Simulation summary

* cubic ordered Zr0.5Hf0.5Ru (space group Fm-3m): optB88-vdW E_form -0.77 eV/atom
* HfRu4Zn2Ge (space group P4/mmm): PET-OMat-S (machine-learned potential) Hill-averaged shear modulus G_H 85.38 GPa, Hill Young's modulus E_H 223.1 GPa, elastic stiffness c11 310.2 GPa, elastic stiffness c12 111.9 GPa, elastic stiffness c13 149.2 GPa, elastic stiffness c33 286.5 GPa
* AuLaO2 (space group R-3m): HSE calculated direct band gap 3.842 eV
* hexagonal BaZrAs2 (space group P6_3/mmc): PET-OMat-S (machine-learned potential) bulk modulus 62 GPa
* Ta6AlSn (space group Pm-3): MACE-MPA-0 (machine-learned potential) v_L (polycrystal) 4.406 km/s, polycrystalline shear wave velocity 2.234 km/s, Debye temperature from elastic wave velocities 284.4 K
* trigonal LaSc5N6 (space group P-3m1): PET-MAD-S 1.6 (machine-learned potential) lowest optical-branch frequency at the BZ center (negative for an imaginary mode) 83.56 cm⁻¹
* cubic Cu2AlSi (space group Fm-3m): r²SCAN volume 13.0 A^3/atom
* CdGa4P4Se (space group R3m), +3.6% shear strain between [1-100] and [11-20]: GGA-PBEsol (remark: without LO-TO splitting) maximum zone-center phonon frequency (no LO-TO splitting) 368 cm⁻¹
* MgCdZnO3 (space group P-3m1), -3% uniaxial strain along [0001]: r²SCAN strain energy per atom 7.251 meV per atom, applied uniaxial stress (σ > 0 for tension) -7.108 GPa
* In3GaAlP5 (space group Cm): GGA-PBEsol bulk modulus 74 GPa
* hexagonal Ti4AsSiN2 (space group P-6m2): r2SCAN+SOC density of states N(E) averaged over approximately E_F ± 0.2 eV 0.447 states/eV per atom
* YNbN2 (space group R-3m): GGA-PBEsol volume 12.0 A^3/atom